Simulation summary

| Formula | Case | Theory | Remark | Result |
|---|---|---|---|---|
| amorphous Ga-Zn oxide (Ga:Zn = 1:1) | O atom (bonded to 1 Ga and 3 Zn; 3.31 Å from the defect) at an O vacancy with one H 2.8 Å away (charge -1; as H on metal; the missing O was bonded to 2 Ga and 1 Zn; the metals nearest to the vacant site are Ga at 1.5 Å, Zn at 1.9 Å, Ga at 2.1 Å, Zn at 3.3 Å and Ga at 3.4 Å) | LAK on r2SCAN geometries | such values missed their lab check; a learned potential made the glass; metals trap two of the electrons | C_Q(¹⁷O) -3.08 MHz |
| a-In-Zn-O (cation ratio In:Zn = 2:1) | O atom (bonded to 3 In and 1 Zn; 2.76 Å from the defect) at an O vacancy holding one H (charge -1; as H on metal; the missing O was bonded to 3 In; nearest metals In at 1.7 Å, In at 1.9 Å, In at 2.2 Å, In at 3.3 Å and In at 3.7 Å) | HSE06 on r2SCAN geometries | such values missed their lab check; a learned potential made the glass; it may ionize in a larger cell; metals trap two of the electrons, and in HSE06 such forms are almost never as stable as charge +1 | C_Q(¹⁷O) 2.58 MHz |
| amorphous mixed oxide of indium, gallium and zinc in the atomic proportions 1:1:4 | O atom (bonded to 1 Ga and 3 Zn; 2.79 Å from the defect) at an O vacancy with one H 4.2 Å away (charge -1; as H on metal; the missing O was bonded to 1 In and 3 Zn; the metals nearest to the vacant site are Ga at 1.5 Å, In at 1.8 Å, Zn at 2.5 Å, Zn at 2.6 Å and Zn at 3.3 Å) | HSE06 on r2SCAN geometries | such values missed their lab check; a learned potential made the glass; metals trap two of the electrons, and in HSE06 such forms are almost never as stable as charge +1 | C_Q(¹⁷O) 2.82 MHz |
| Ga2O3 with an amorphous structure | O atom (bonded to 3 Ga at 1.79 to 1.98 Å), defect-free, melt-quenched sample 6 | HSE06 on r2SCAN geometries | such values missed their lab check; a learned potential made the glass | C_Q(¹⁷O) 5.28 MHz |
| a-In-Ga-O (cation ratio In:Ga = 2:1) | O atom (bonded to 3 In and 1 Ga; 2.38 Å from the defect) at interstitial H (charge -1; as H on metal; nearest metals In at 1.9 Å, In at 2.0 Å, In at 2.3 Å, Ga at 3.2 Å and In at 3.3 Å) | LAK on r2SCAN geometries | such values missed their lab check; a learned potential made the glass; usually not the lowest form at this charge | C_Q(¹⁷O) 2.56 MHz |
| a-Ga-Zn-O (cation ratio Ga:Zn = 1:5) | O atom (of a hydroxyl; neighbours Zn at 1.98 Å (which has 4 O), Zn at 2.02 Å (4 O), Zn at 2.03 Å (4 O); H at 1.008 Å; 1.01 Å from the defect) at interstitial H (charge +1; as a hydroxyl; nearest metals Zn at 2.4 Å, Zn at 2.5 Å, Zn at 2.5 Å, Zn at 2.6 Å and Zn at 2.6 Å) | LAK on r2SCAN geometries | such values missed their lab check; a learned potential made the glass | C_Q(¹⁷O) -4.37 MHz; quadrupole asymmetry parameter η 0.68 |
| amorphous mixed oxide of indium, gallium and zinc in the atomic proportions 5:1:6 | O atom (bonded to 1 In and 3 Zn; 3.49 Å from the defect) (the higher in coupling of 2 such) at an O vacancy with one H 3.7 Å away (charge -1; as H on metal; the missing O was bonded to 2 In and 2 Zn; the metals nearest to the vacant site are Zn at 1.8 Å, In at 2.0 Å, Zn at 2.3 Å, In at 2.7 Å and In at 3.4 Å) | r²SCAN | such values missed their lab check; a learned potential made the glass; it may ionize in a larger cell; metals trap two of the electrons, and in HSE06 such forms are almost never as stable as charge +1 | C_Q(¹⁷O) 2.95 MHz; quadrupole asymmetry parameter η 0.64 |
| amorphous mixed oxide of indium, gallium and zinc in the atomic proportions 3:1:1 | O atom (bonded to 2 In and 1 Zn; 2.71 Å from the defect) at an O vacancy holding one H (charge -1; as H on metal; the missing O was bonded to 2 In and 2 Zn; nearest metals Zn at 1.9 Å, In at 2.2 Å, In at 2.3 Å, Zn at 2.3 Å and Zn at 3.0 Å) | r²SCAN | such values missed their lab check; a learned potential made the glass; it may ionize in a larger cell; metals trap two of the electrons, and in HSE06 such forms are almost never as stable as charge +1 | C_Q(¹⁷O) -2.87 MHz; quadrupole asymmetry parameter η 0.84 |
| a-In-Ga-O (cation ratio In:Ga = 3:1) | O atom (bonded to 3 In and 1 Ga at 1.86 to 2.45 Å), defect-free, melt-quenched sample 7 | r²SCAN | such values missed their lab check; a learned potential made the glass | C_Q(¹⁷O) 2.47 MHz; quadrupole asymmetry parameter η 0.84 |
| amorphous mixed oxide of indium, gallium and zinc in the atomic proportions 2:1:2 | O atom (bonded to 3 In and 1 Zn; 2.78 Å from the defect) at an O vacancy with one H 2.2 Å away (charge -1; as H on metal; the missing O was bonded to 3 In and 1 Ga; the metals nearest to the vacant site are Ga at 1.6 Å, In at 2.2 Å, In at 2.5 Å, In at 2.5 Å and Ga at 3.4 Å) | r²SCAN | such values missed their lab check; a learned potential made the glass; it may ionize in a larger cell; metals trap two of the electrons, and in HSE06 such forms are almost never as stable as charge +1 | C_Q(¹⁷O) -2.14 MHz; quadrupole asymmetry parameter η 0.30 |
| a-InGaZnO4 at a low density of 5.53 g/cm³ | O atom (bonded to 2 Ga; 3.35 Å from the defect) at an O vacancy with one H 4.3 Å away (charge +1; as H on metal; the missing O was bonded to 3 Ga and 1 Zn; the metals nearest to the vacant site are Ga at 2.1 Å, Zn at 2.2 Å, Ga at 2.4 Å, Ga at 2.5 Å and Ga at 3.1 Å) | HSE06 on r2SCAN geometries | such values missed their lab check; a learned potential made the glass; the structure isn't a minimum in HSE06 | C_Q(¹⁷O) 5.25 MHz |
| amorphous In-Zn oxide (In:Zn = 1:1) | O atom (bonded to 2 In and 2 Zn; 1.84 Å from the defect) at interstitial H (charge +1; as a hydroxyl; nearest metals In at 2.4 Å, Zn at 2.4 Å, In at 2.7 Å, Zn at 2.7 Å and In at 2.7 Å) | LAK on r2SCAN geometries | such values missed their lab check; a learned potential made the glass | C_Q(¹⁷O) -2.37 MHz |
| a-Ga-Zn-O (cation ratio Ga:Zn = 1:2) | O atom (bonded to 1 Ga and 3 Zn; 2.77 Å from the defect) at an O vacancy holding two H (charge 0; as two H on metals; the missing O was bonded to 2 Ga and 1 Zn; nearest metals Zn at 1.7 Å, Ga at 2.3 Å, Ga at 2.3 Å, Zn at 3.4 Å and Ga at 3.4 Å) | r²SCAN | such values missed their lab check; a learned potential made the glass | C_Q(¹⁷O) -2.49 MHz; quadrupole asymmetry parameter η 0.32 |
| amorphous mixed oxide of indium, gallium and zinc in the atomic proportions 2:3:1 | O atom (bonded to 1 In, 1 Ga and 1 Zn; 3.76 Å from the defect) at interstitial H (charge -1; as a hydroxyl; nearest metals Ga at 2.5 Å, In at 2.6 Å, In at 2.7 Å, In at 3.0 Å and In at 3.2 Å) | HSE06 on r2SCAN geometries | such values missed their lab check; a learned potential made the glass; it may ionize in a larger cell; metals trap two of the electrons, and in HSE06 such forms are almost never as stable as charge +1 | C_Q(¹⁷O) 3.79 MHz |
| amorphous mixed oxide of indium, gallium and zinc in the atomic proportions 1:3:6 | O atom (bonded to 1 In, 1 Ga and 1 Zn; 2.86 Å from the defect) at interstitial H (charge -1; as a hydroxyl; nearest metals Zn at 2.4 Å, In at 2.6 Å, Ga at 2.6 Å, Ga at 2.6 Å and Zn at 2.7 Å) | LAK on r2SCAN geometries | such values missed their lab check; a learned potential made the glass; metals trap two of the electrons, and in HSE06 such forms are almost never as stable as charge +1 | C_Q(¹⁷O) 3.48 MHz |
| amorphous mixed oxide of indium, gallium and zinc in the atomic proportions 5:1:3 | O atom (bonded to 2 In and 2 Zn; 3.46 Å from the defect) at an O vacancy (charge +2; the missing O was bonded to 1 In, 1 Ga and 1 Zn; nearest metals Ga at 1.8 Å, Zn at 2.1 Å, In at 2.4 Å, Zn at 3.3 Å and In at 3.4 Å) | HSE06 on r2SCAN geometries | such values missed their lab check; a learned potential made the glass | C_Q(¹⁷O) 1.60 MHz |